DFT results

Within PBEsol, ZrO2: monoclinic ZrO2 with 1 N, 1 Ti and 1 H added, and 1 Zr removed, in charge state −2, structure 97c8fd is found to have an E − E_start of -1.79 eV. Within the study of a defect (r2SCAN, against HSE06's band edges, with one trapped carrier's self-interaction removed), a Zr atom occupying a Ta lattice site in Ir1 O4 Ta1 in I41md is found to have a defect formation energy for a midgap Fermi level, minimized over the allowed atomic chemical potentials of -0.42 eV, an acceptor-related emission peak energy of 1.90 eV and a classical capture barrier height in the configuration coordinate diagram of 2.73 eV.